Computed values

Pb2SnSeTe2 in P3m1, trigonal by HISS+SOC (remark: doubtful: the gap is so narrow that the bands may be inverted) -> hole eff. mass (directional harmonic avg.) 0.060 mₑ
hafnium germanate in P21/c, monoclinic by r2SCAN -> hole eff. mass (directional harmonic avg.) 1.817 mₑ
Sr4TeSeH4 in P2/m, monoclinic by r2SCAN (remark: doubtful) -> hole eff. mass (directional harmonic avg.) 0.794 mₑ
AgHg2BSe4 in I-4 by EV93 (remark: doubtful: the gap is so narrow that the bands may be inverted) -> hole eff. mass (directional harmonic avg.) 0.088 mₑ
InAlGaAs2Sb in P1, triclinic by r2SCAN -> hole eff. mass (directional harmonic avg.) 0.129 mₑ, polycrystalline shear modulus in the Voigt-Reuss-Hill approximation 35.50 GPa, modulus of elasticity (Hill average) 89.28 GPa, energy of mixing ΔE_mix (reference states: InAl2As2Sb and InGa2As2Sb, both in space group Cm) 1.710 meV per atom, Poisson's ratio (Voigt–Reuss–Hill average) 0.258, Vickers hardness H_V from an empirical formula 5.360 GPa
Li3Hg2In3SeS7 in P1, triclinic by HISS -> hole eff. mass (directional harmonic avg.) 0.555 mₑ, energy of mixing ΔE_mix (reference states: Li3Hg2In3Se8 and Li3Hg2In3S8, both in space group P-4) 5.202 meV per atom
ScAlTa2O8 in Cmmm, orthorhombic by SOGGA -> hole eff. mass (directional harmonic avg.) 1.945 mₑ
HgPF6Br in P1, triclinic, two-dimensional (2D) nanosheet, 1L nanosheet by HSE12+SOC (remark: doubtful) -> hole eff. mass (directional harmonic avg.) 0.986 mₑ
LiAg3ZrSe4 in P-43m by PBEsol -> hole eff. mass (directional harmonic avg.) 0.570 mₑ
Ca2MgS3 in Immm, orthorhombic by WC -> hole eff. mass (directional harmonic avg.) 0.487 mₑ, polycrystalline shear modulus in the Voigt-Reuss-Hill approximation 43.94 GPa, modulus of elasticity (Hill average) 107.6 GPa, Poisson's ratio (Voigt–Reuss–Hill average) 0.224, longitudinal sound velocity v_l (polycrystalline) 6.825 km s⁻¹
ScAgZrS4 in Imma, orthorhombic by PBEsol -> hole eff. mass (directional harmonic avg.) 0.318 mₑ
K2PtSb2 in Cmcm by HISS (remark: doubtful) -> hole eff. mass (directional harmonic avg.) 0.310 mₑ
Sn2ZnO3 in Pmn21, sheet, 1 layer by r2SCAN+D3(BJ) (remark: doubtful) -> hole eff. mass (directional harmonic avg.) 2.155 mₑ
CsKPdH6 in F-43m, cubic by LAK (remark: doubtful) -> hole eff. mass (directional harmonic avg.) 2.292 mₑ
double perovskite La2NiTiO6 by r2SCAN (remark: doubtful) -> hole eff. mass (directional harmonic avg.) 0.941 mₑ
CrAlSe3 in P21/m, monoclinic by HISS -> hole eff. mass (directional harmonic avg.) 0.536 mₑ, highest spin magnetic moment among all atomic sites 3.182 μB
InAlGa2As2Sb2 in Cm, monoclinic by r2SCAN -> hole eff. mass (directional harmonic avg.) 0.137 mₑ, polycrystalline shear modulus in the Voigt-Reuss-Hill approximation 34.00 GPa, modulus of elasticity (Hill average) 85.46 GPa, energy of mixing ΔE_mix (reference states: InAl3As2Sb2 and InGa3As2Sb2, both in space group Cm) -8.121 meV per atom, Poisson's ratio (Voigt–Reuss–Hill average) 0.257, Vickers hardness H_V from an empirical formula 5.134 GPa
LaCrCl5F in I4mm, tetragonal by PBEsol (remark: doubtful) -> hole eff. mass (directional harmonic avg.) 3.089 mₑ
diantimony trisulfide in P21/m, monoclinic, two-dimensional (2D) nanosheet, 2L by r2SCAN+rVV10 -> hole eff. mass (directional harmonic avg.) 0.263 mₑ
Lu2Cu2SrPbSe6 in Amm2 by PBEsol (remark: doubtful) -> hole eff. mass (directional harmonic avg.) 1.294 mₑ
WMoSSe3 in Pm, monoclinic, two-dimensional (2D) nanosheet, 1L nanosheet by r2SCAN+D3(BJ) -> hole eff. mass (directional harmonic avg.) 0.509 mₑ
Sc2Ag2CrW3O16 in P-4m2, tetragonal by r2SCAN -> hole eff. mass (directional harmonic avg.) 2.023 mₑ
Sb2SeTe2 in C2/m, monoclinic, two-dimensional (2D) nanosheet, 1L nanosheet by LDA (remark: doubtful) -> hole eff. mass (directional harmonic avg.) 0.239 mₑ
ilmenite-type CuVO3 in R-3 by PBEsol (remark: doubtful) -> hole eff. mass (directional harmonic avg.) 2.373 mₑ
Zn6S2Te3Se in P1 by r2SCAN -> hole eff. mass (directional harmonic avg.) 0.325 mₑ, energy of mixing ΔE_mix (reference states: Zn3SSe2 and Zn3STe2, both in space group Cc) 7.929 meV per atom
MgZnW2N4 in Imm2, orthorhombic by r2SCAN -> hole eff. mass (directional harmonic avg.) 0.505 mₑ, energy of mixing ΔE_mix (reference states: MgWN2 and ZnWN2, both in space group P63/mmc) -2.796 meV per atom
SiGeC4N8 in P-43m, cubic by r2SCAN (remark: doubtful) -> hole eff. mass (directional harmonic avg.) 1.056 mₑ
Mg2PtS4 in Imma, orthorhombic by r2SCAN (remark: doubtful: the gap is so narrow that the bands may be inverted) -> hole eff. mass (directional harmonic avg.) 0.835 mₑ
NaAcPb2Se4 in I-4m2, tetragonal by PBEsol -> hole eff. mass (directional harmonic avg.) 0.316 mₑ
Cd4HgS2Te3 in Cm, monoclinic by PBEsol (remark: doubtful: the gap is so narrow that the bands may be inverted) -> hole eff. mass (directional harmonic avg.) 0.093 mₑ
Ca2MoO5 in C2, monoclinic by HSEsol (remark: doubtful) -> hole eff. mass (directional harmonic avg.) 2.258 mₑ
BaCaMg2P2H2 in Imma, orthorhombic by AM05 -> hole eff. mass (directional harmonic avg.) 0.963 mₑ